## HgZnS2 [Pmc21], (010) surface, 13.8 Å film
HSE results
surface formation energy: 0.22 J/m²

## C2UW(001) slab [Pnma, #62], 5.5-Å-thick slab
r²SCAN results
surface formation energy: 3.15 J/m²

## Ag2Au4Pd5(010) slab [P-1, #2], 14.5-Å-thick slab
HSEsol results
remark: doubtful: it includes the strain energy of another functional's geometry
surface formation energy: 1.53 J/m²

## CeClTe(100) slab [P4/nmm, #129], 6.6-Å-thick slab
PBEsol+SOC results
surface formation energy: 0.48 J/m²

## CuSn2 [Fm-3m], (111) surface, 14.8 Å film
HSE results
remark: doubtful: it includes the strain energy of another functional's geometry
surface formation energy: 0.50 J/m²

## CuPd2Pt3(10-10) slab [P-3m1, #164], 7.1-Å-thick slab
r²SCAN results
surface formation energy: 1.91 J/m²

## Fe2PtPd [P4/mmm], (110) surface, 9.5 Å film
HSE results
remark: doubtful: it includes the strain energy of another functional's geometry
surface formation energy: 1.82 J/m²

## B3Os2(10-10) slab [P6_3/mmc, #194], 7.6-Å-thick slab
r²SCAN results
surface formation energy: 2.73 J/m²

## CSb2Sc2Y2(100) slab [I4/mmm, #139], 4.4-Å-thick slab
PET-MAD-S 1.6 (machine-learned potential) results
surface formation energy: 1.15 J/m²

## AuNiPt4(110) slab [P4/mmm, #123], 7.8-Å-thick slab
EAM (force field) results
surface formation energy: 2.03 J/m²

## N6Sr(010) slab [Fddd, #70], 14.4-Å-thick slab
GGA-PBEsol results
surface formation energy: 0.35 J/m²

## CoMoTiV(110) slab [P4mm, #99], 8.5-Å-thick slab
DFT-LDA results
remark: doubtful: it includes the strain energy of another functional's geometry
surface formation energy: 2.66 J/m²